formula; space group; case; functional; remark; result
rutile germania; -; iridium-for-germanium substitution (IrGe), charge 0, spin 1/2, about D2h symmetry, nucleus: O with 2 Ge at 1.86 to 1.89 Å and 1 Ir at 1.97 Å, 1.97 Å from the atom with the most spin, mean of 4 alike; r2SCAN on HSE06 geometries; -; "quadrupole coupling eQVzz/h of ¹⁷O 8.00 MHz; net spin on the atom (in its Voronoi cell) 0.038 electrons"
Cr at the coincidence interface of Rh(111) with β-Si3N4(0001); -; one solute atom per 1.56 nm², matched at 25:3 surface cells, rotated by 30°, Si3N4 strained by 2% and 2%; DFT-r2SCAN; "not checked against measurements; an idealized interface, with no sites tried inside the Si3N4; the host has moments that may be an artifact; the fracture surfaces are metastable"; free-surface segregation energy from a substitutional site in bulk Rh (negative if bound) (solute on the Rh fracture surface) -0.30 eV
rutile TiO2; P42/mnm; Al on Ti's site next to Mg on Ti's site, charge 0, spin 1/2, about C1 symmetry, nucleus: Ti with 6 O at 1.80 to 2.11 Å, 3.93 Å from the atom with the most spin; DFT-HSE06; a lower, rearranged state exists; "isotropic ⁴⁷Ti hyperfine coupling a -0.79 MHz; axial ⁴⁷Ti hyperfine coupling b (A∥ = a + 2b) -0.26 MHz; net spin on the atom (in its Voronoi cell) -0.001 electrons; net p spin on the atom (in its PAW sphere) 0.001 electrons; net d spin on the atom (in its PAW sphere) -0.001 electrons"
model structure 2 for the SiO2-on-Si(111) system; -; "O atom (bonded to 2 Si at 1.60 to 1.61 Å with an angle of 162°; 4.4 Å from the defect's centre; 1.8 Å into the amorphous SiO2 from the interface) at a Si dangling bond (backed by three Si, a centre of the Pb family) (charge +1; 1.5 Å into the Si from the interface) in a stack"; HSE06 ΔSCF; "atoms' shifts narrowly missed their lab check; one small model of the interface"; core-level O 1s binding-energy shift (relative to the mean line inside the amorphous SiO2 without the defect) -0.09 eV